{"formula": "tetragonal Mg2TeSe", "sg": "P4/mmm", "xc": "r2SCAN meta-GGA", "optical absorption threshold at 10 per micron [eV]": 3.469, "reflectance at 589 nm [%]": 22.73, "optical constant n at 589 nm": 2.822, "absorption index k at 589 nm": 0.012, "optical constant n at 193 nm": 2.355, "absorption index k at 193 nm": 2.379}
{"formula": "orthorhombic barium tin sulfide (BaSnS3)", "sg": "Pnma", "xc": "mBEEF", "optical absorption threshold at 10 per micron [eV]": 2.905, "reflectance at 589 nm [%]": 21.49, "optical constant n at 589 nm": 2.713, "absorption index k at 589 nm": 0.187, "optical constant n at 193 nm": 2.207, "absorption index k at 193 nm": 2.217}